Relaxed structures from a DFT study of the aqueous cleavage of the Si-Si bond of SiH(OH)-Si on an edge of a ten-atom cage cut from silicon and capped with H, as on a (100) face (a cluster model of silicon) by HF2⁻ with NH4⁺; 3 further explicit waters, its parts already together

They can include metastable forms and fragments. Learned potentials proposed many of the starting structures.

The reactants' complex (2 F, 27 H, 1 N, 4 O and 10 Si atoms, singlet), relaxed in B3LYP-D4 in a continuum of water:
44
pbc="F F F"
O -1.394 1.105 -0.42
Si 0.103 1.808 -0.178
Si 1.663 0.958 -1.717
Si 1.733 -1.377 -1.49
Si 2.338 -1.943 0.708
Si 4.473 -1.067 1.141
Si 4.439 1.269 0.914
Si 3.794 1.834 -1.27
Si 2.89 2.179 2.425
Si 0.752 1.297 2.017
Si 0.833 -1.035 2.265
F -3.667 -1.291 -2.714
F -5.679 -1.135 -1.597
N -2.233 -1.654 -0.393
O -4.739 -1.294 0.948
O -2.508 1.093 -2.808
O -3.436 1.148 1.532
H -1.802 1.155 -1.339
H -0.001 3.287 -0.346
H 1.247 1.316 -3.105
H 0.404 -1.96 -1.823
H 2.729 -1.955 -2.434
H 2.371 -3.428 0.851
H 4.899 -1.431 2.522
H 5.462 -1.649 0.19
H 5.796 1.823 1.196
H 3.778 3.316 -1.423
H 4.776 1.285 -2.246
H 2.864 3.662 2.289
H 3.296 1.856 3.821
H -0.227 1.879 2.98
H 1.282 -1.382 3.642
H -0.524 -1.617 2.071
H -4.764 -1.205 -2.133
H -3.009 -1.722 0.291
H -1.761 -0.738 -0.276
H -1.566 -2.42 -0.263
H -2.65 -1.679 -1.347
H -5.224 -1.261 0.093
H -5.307 -1.783 1.562
H -1.838 1.089 -3.508
H -2.94 0.202 -2.851
H -2.729 1.153 0.853
H -3.925 0.315 1.369

The products' complex (2 F, 27 H, 1 N, 4 O and 10 Si atoms, singlet), relaxed in B3LYP-D4 in a continuum of water:
44
pbc="F F F"
O -1.573 1.107 0.885
Si -1.061 2.652 0.945
Si 0.377 3.028 -0.873
Si 2.662 3.259 -0.334
Si 4.019 1.334 -0.428
Si 3.345 -0.164 -2.103
Si 1.072 -0.668 -1.803
Si -0.065 1.296 -2.393
Si 0.699 -1.487 0.368
Si 1.661 -0.178 2.061
Si 3.931 0.178 1.611
F -2.359 3.626 0.71
F -3.7 -2.094 1.556
N -3.303 -0.628 -0.626
O -2.573 -4.088 0.333
O -2.276 -0.417 2.874
O -2.237 -2.845 -2.096
H 1.048 1.174 2.105
H -0.584 3.017 2.3
H -0.039 4.328 -1.477
H 2.78 3.875 1.017
H 3.211 4.237 -1.315
H 5.414 1.796 -0.691
H 4.183 -1.393 -2.015
H 3.542 0.431 -3.454
H 0.675 -1.743 -2.762
H 0.408 1.688 -3.75
H -1.535 1.078 -2.472
H -0.743 -1.722 0.611
H 1.383 -2.812 0.424
H 1.439 -0.818 3.387
H 4.665 -1.113 1.499
H 4.56 0.982 2.696
H -2.856 -1.098 2.414
H -2.847 -1.275 -1.3
H -2.64 0.103 -0.314
H -4.122 -0.192 -1.059
H -3.58 -1.191 0.225
H -1.735 -4.281 0.779
H -2.985 -3.344 0.858
H -1.836 0.578 1.706
H -2.845 0.012 3.531
H -2.268 -3.363 -1.252
H -1.31 -2.865 -2.377

An intermediate (2 F, 27 H, 1 N, 4 O and 10 Si atoms, singlet), relaxed in B3LYP-D4 in a continuum of water:
44
pbc="F F F"
O 1.972 0.514 -0.711
Si 1.223 -0.725 0.225
Si -0.852 -0.32 1.282
Si -2.403 0.905 0.009
Si -3.107 -0.253 -1.903
Si -4.119 -2.263 -1.238
Si -2.586 -3.552 -0.017
Si -1.914 -2.335 1.871
Si -0.679 -3.926 -1.325
Si 0.334 -1.864 -1.805
Si -1.192 -0.717 -3.172
F 2.071 0.04 1.621
F 4.003 3.202 2.386
N 4.413 1.572 0.169
O 0.085 3.718 1.91
O 1.957 2.235 3.066
O 0.964 3.115 -0.588
H 1.309 2.194 -0.592
H 1.966 -1.981 0.549
H -0.689 0.436 2.563
H -3.58 1.207 0.875
H -1.826 2.217 -0.402
H -4.093 0.576 -2.659
H -4.578 -3.022 -2.437
H -5.325 -1.978 -0.409
H -3.228 -4.834 0.404
H -0.998 -3.172 2.7
H -3.103 -2.027 2.718
H -1.057 -4.688 -2.552
H 0.255 -4.802 -0.555
H 1.477 -2.213 -2.722
H -0.613 0.584 -3.626
H -1.58 -1.459 -4.408
H 1.909 0.413 -1.672
H 3.493 1.193 -0.159
H 4.871 2.079 -0.597
H 4.276 2.213 0.979
H 5.016 0.792 0.454
H -0.811 3.371 2.032
H 1.21 2.79 2.693
H 1.926 1.385 2.559
H 3.06 2.783 2.719
H 0.217 3.097 -1.206
H 0.326 3.502 0.971

An intermediate (2 F, 27 H, 1 N, 4 O and 10 Si atoms, singlet), relaxed in B3LYP-D4 in a continuum of water:
44
pbc="F F F"
O 0.34 -0.421 -1.629
Si -0.763 0.624 -2.259
Si -2.146 1.615 -0.649
Si -0.8 2.436 1.102
Si -0.74 1.112 3.04
Si -2.968 0.643 3.604
Si -3.838 -0.842 2.012
Si -3.984 0.267 -0.053
Si -2.455 -2.731 1.83
Si -0.37 -2.118 0.935
Si 0.457 -0.892 2.764
F -1.687 -0.201 -3.326
F 3.47 -0.337 -4.275
N 3.228 1.977 -2.745
O 2.618 0.623 -0.345
O 2.37 -1.838 -2.796
O 3.797 -1.863 -0.499
H 0.03 -1.021 -0.834
H 0.001 1.593 -3.079
H -2.706 2.807 -1.358
H -1.339 3.778 1.467
H 0.572 2.658 0.562
H -0.14 1.971 4.108
H -3.029 0.016 4.956
H -3.775 1.896 3.665
H -5.238 -1.206 2.393
H -4.22 -0.712 -1.153
H -5.167 1.176 -0.029
H -2.462 -3.391 3.177
H -3.187 -3.685 0.937
H 0.387 -3.416 1.154
H 0.441 -1.542 4.116
H 1.884 -0.488 2.559
H 2.986 -1.02 -3.621
H 3.361 1.183 -3.406
H 4.062 2.574 -2.741
H 3.056 1.588 -1.789
H 2.416 2.532 -3.037
H 1.754 0.305 -0.685
H 2.416 1.101 0.474
H 2.938 -1.955 -1.986
H 1.574 -1.358 -2.456
H 3.447 -0.972 -0.263
H 3.413 -2.467 0.156
